{"compound": "NiPt2F11", "space_group": "Ibam, no. 72", "method": "r2SCAN+U+rVV10", "volume per atom [Å³/atom]": 13.0}
{"compound": "ZrAg3", "space_group": "Pmmn, no. 59", "method": "DFT-r2SCAN", "volume per atom [Å³/atom]": 18.3}
{"compound": "ordered Zn2Ga0.5Al0.5", "space_group": "Pmmm, no. 47", "method": "DFT-r2SCAN", "volume per atom [Å³/atom]": 15.2}
{"compound": "Ca3UPu2N6", "space_group": "C2/m, no. 12", "method": "DFT-r2SCAN", "volume per atom [Å³/atom]": 15.2}